Simulation summary

Calculations on monoclinic LaScNb$_{2}$O$_{8}$ in C2 with DFT-PBEsol yield an effective mass of electrons of 1.31 m0.

With WC, we obtain for rhombohedral YInN$_{2}$ in R$\bar{3}$m (cell parameters taken from ScInN$_{2}$) an effective mass of electrons of 0.53 m0.

Calculations on monoclinic K$_{2}$Na$_{2}$H$_{4}$SeS$_{3}$ in Cm with DFT (r2SCAN) yield an effective mass of electrons of 0.37 m0.

Calculations on monoclinic ordered Sn$_{0.125}$Ge$_{0.875}$Se in Cm (biaxially strained by +2.4% in the (001) plane) with r²SCAN+rVV10 yield an effective mass of electrons of 0.28 m0.

With GLLB-SC, we obtain for TiO2 in Fd-3m an effective mass of electrons of 1.16 m0. As measured, TiO2 (anatase, I41/amd) has an electron mass of 1 m_e (approximate).

With DFT (LDA), we obtain for LiNbO2 in P63/mmc (remark: doubtful) an effective mass of electrons of 1.68 m0.

Calculations on rhombohedral Y$_{3}$AlO$_{6}$ in R3 with DFT-PBEsol yield an effective mass of electrons of 0.53 m0.

With DFT-PBE, we obtain for cubic ordered Cd$_{0.5}$Zn$_{0.5}$Ga$_{2}$O$_{4}$ in F$\bar{4}$3m an effective mass of electrons of 0.22 m0.

With DFT-PBE, we obtain for tetragonal Sr$_{3}$Ti$_{2}$HfO$_{9}$ in P4/mmm (biaxially strained by +2.25% in the (001) plane) an effective mass of electrons of 0.69 m0.

Calculations on Sr2HfTiO6 in Amm2 (+0.75% biaxial strain in the (001) plane) with DFT-PBE yield an effective mass of electrons of 1.99 m0.

With DFT-PBEsol, we obtain for orthorhombic Ga$_{2}$AsCl in Pmn2$_{1}$ (+2% biaxial strain parallel to (001), zero out-of-plane strain) (remark: doubtful) an effective mass of electrons of 0.22 m0.

Calculations on Pb4MgS4Se in Cm with DFT-PBE yield an effective mass of electrons of 0.24 m0.

With DFT-PBE, we obtain for trigonal Sc$_{5}$AlN$_{6}$ in P31m an effective mass of electrons of 0.48 m0.

With WC, we obtain for trigonal LuYO$_{3}$ in P3m1 an effective mass of electrons of 0.79 m0.

Calculations on tetragonal potassium tetrafluoroindate (KInF$_{4}$) in I$\bar{4}$m2 with DFT (LDA) yield an effective mass of electrons of 0.67 m0.

With rev-vdW-DF2, we obtain for monoclinic BiMnS$_{3}$ in C2/m (+2.25% biaxial strain parallel to (010), zero out-of-plane strain) an effective mass of electrons of 0.63 m0.